Calculated properties

Task: estimate the r2SCAN+D3(BJ) result for HfZrS4 (space group P2/m) (-3% uniaxial strain along [010]) (remark: without LO-TO splitting).
Answer: top optical phonon 356 cm-1